Calculated properties

We ran r2SCAN meta-GGA on W-site Sn at the symmetric tilt grain boundary with (114) boundary plane and [1-10] tilt axis in C11b WSi2 (solute on the W site 2.5 Å away from the interface plane, boundary area of 0.82 nm² per solute atom) (remark: not checked against measurements) and found that its impurity segregation energy with respect to a substitutional lattice site in bulk WSi2 (negative if bound) is -1.69 eV.